triclinic MgBeSn2P2As2 (space group P1); LDA (remark: doubtful: it includes the strain energy of another functional's geometry); energy of mixing from BeSnPAs and MgSnPAs in the Cc structure: 17.90 meV/atom